Computed values

According to r2SCAN+rVV10 with HSE06 band edges, the point defect Mg(Al) in Ag2InAlTe4 in I-4, tetragonal has a transition level above valence band (0/-1) of 0.05 eV and a transition level below conduction band (0/-1) of 1.48 eV.

According to DD-RSH-CAM, the point defect Ni(Mg) in MgCuP in Pnma, orthorhombic has a transition level above valence band (0/-1) of 0.23 eV and a transition level below conduction band (0/-1) of 0.27 eV.